DFT results

Within r2SCAN+U, rhombohedral Rb2HgNpCl6 (#146) is found to have a field gradient Vzz (Hg) of 1.02 ×10²¹ V/m², a field gradient's asymmetry (Hg) of 0.00, a quadrupole coupling size (Hg) of 9.58 MHz and a highest NQR line (Hg) of 4.79 MHz.
Holes in monoclinic Bi3InSn2Se8 (#12) was studied in r2SCAN+SOC (remark: The undoped crystal's own electrons and holes change the coefficient by 10 μV/K or more up to 10²⁰ per cm³ at 300 K, up to 10²⁰ at 600 K and up to 10²¹ at 900 K, and the second set's often at heavier doping and lower temperature too. Those values, of which some even have their sign reversed, hang on the gap, and on giving electrons and holes the same relaxation time. r2SCAN usually makes a gap too narrow. HSE06 gives these bands a gap of 0.08 eV), where its Seebeck coefficient at 600 K (doping 1e+18 per cm³) equals -54 μV/K and its Seebeck coefficient at 600 K (doping 1e+19 per cm³) equals -42 μV/K.
Within r2SCAN+SOC, electrons in rhombohedral Sb4S3 (#166) (remark: The undoped crystal's own electrons and holes change the coefficient by 10 μV/K or more up to 10²⁰ per cm³ at 300 K, up to 10²⁰ at 600 K and up to 10²¹ at 900 K, and the second set's often at heavier doping and lower temperature too. Those values, of which some even have their sign reversed, hang on the overlap, and on giving electrons and holes the same relaxation time. r2SCAN can close a real gap. HSE06 gives these bands no gap) is found to have a highest power factor over relaxation time (300 K) of 14 ×10¹⁰ W/(m K² s), a highest power factor over relaxation time (600 K) of 26 ×10¹⁰ W/(m K² s) and a highest power factor over relaxation time (900 K) of 28 ×10¹⁰ W/(m K² s).
Within HSE06 hybrid DFT, the point defect Li_{Sn} in α-tin monoxide (#129) is found to have a transition level below conduction band (0/-1) of 0.23 eV.
Within r2SCAN with HSE06 band edges, the point defect Mg_{Lu} in triclinic lutetium pyrogermanate (Lu2Ge2O7) (#2) (Wyckoff position 2i (0.23, 0.45, 0.24), at the chemical potential limit that most favours the defect) (remark: further charges may be stable) is found to have a formation energy with Fermi level in mid gap of 0.37 eV.
Within r2SCAN+SOC, SrMnSbF (P4/nmm) is found to have an orbital moments (spins along c, Mn) of 0.033 μB and an orbital moments (spins along a, Mn) of 0.027 μB.
Within r2SCAN meta-GGA, the neutral point defect V_{C} in 8H-silicon carbide (2b site (1/3, 2/3, 0.22), C-rich conditions) is found to have a formation energy of 4.9 eV.
The 189Os Mössbauer spectrum of trigonal AcAlOsO6 (#149) was studied in r2SCAN meta-GGA, where its quadrupole coupling (Os) equals -17.25 mm/s, its field gradient Vzz (Os) equals -24.2 ×10²¹ V/m² and its field gradient's asymmetry (Os) equals 0.20.